Calculated properties

r2SCAN+rVV10 gives boron-doped wurtzite Al0.67Sc0.33N (8.33% of cation sites) ((0001) epitaxial film, +1% biaxial strain, alloy modeled by one Al28Sc16B4N48 SQS) (remark: not checked against measurements) a piezoelectrically stiffened longitudinal sound velocity along the c axis of 8.18 km/s. DFT (LDA) predicts that wurtzite AlN co-doped with Zn (25% of cation sites) and Si (25% of cation sites) (0 GPa, Al24Zn12Si12N48 quasirandom supercell, single configuration) has a piezoelectrically stiffened longitudinal sound velocity along the c axis of 9.96 km/s. r2SCAN+rVV10 predicts that O-doped wurtzite Al0.75Sc0.25N with O on 6.25% of anion sites and charge-compensating vacancies on 2.08% of cation sites ((0001) epitaxial film, -1% biaxial strain, alloy modeled by one Al35Sc12N45O3 SQS) (remark: not checked against measurements) has a piezoelectrically stiffened longitudinal sound velocity along the c axis of 9.56 km/s. DFT-PBEsol predicts that wurtzite AlN co-doped with Ga (8.33% of cation sites) and Gd (8.33% of cation sites) (0 GPa, Al40Ga4Gd4N48 quasirandom supercell, single configuration) has a piezoelectrically stiffened longitudinal sound velocity along the c axis of 9.02 km/s. DFT-r2SCAN gives indium-doped wurtzite AlN (4.17% of cation sites) (0 GPa, Al46In2N48 quasirandom supercell, single configuration) a piezoelectrically stiffened longitudinal sound velocity along the c axis of 10.73 km/s. DFT-r2SCAN gives indium-doped wurtzite AlN (25% of cation sites) with dopants filling consecutive basal planes in turn (fully relaxed Al36In12N48 supercell) a piezoelectrically stiffened longitudinal sound velocity along the c axis of 9.27 km/s. DFT (LDA) predicts that wurtzite GaN co-doped with Ca (33.3% of cation sites) and Ta (16.7% of cation sites) (0 GPa, Ga24Ca16Ta8N48 quasirandom supercell, single configuration) (remark: not checked against measurements) has a piezoelectrically stiffened longitudinal sound velocity along the c axis of 5.16 km/s. DFT-r2SCAN gives w-AlN with 18.8% Ge and 6.25% compensating vacancies on the cation sublattice (0 GPa, Al36Ge9N48 quasirandom supercell, single configuration) a piezoelectrically stiffened longitudinal sound velocity along the c axis of 9.80 km/s.